{"compound": "Mn5S2Te3", "space_group": "R3m", "method": "HSEsol", "remark": "not the ground state", "calculated band gap [eV]": 0.90}
{"compound": "C6Br4O6Ru2", "space_group": "C2/m", "system": "P = 2 GPa", "method": "HSE06+D3(BJ)", "calculated band gap [eV]": 3.48}
{"compound": "Rb2YScS4", "space_group": "P-3m1", "method": "hybrid DFT (HSE06)", "calculated band gap [eV]": 3.07}
{"compound": "MgCdS2", "space_group": "P3m1", "method": "r2SCANh", "calculated band gap [eV]": 3.08}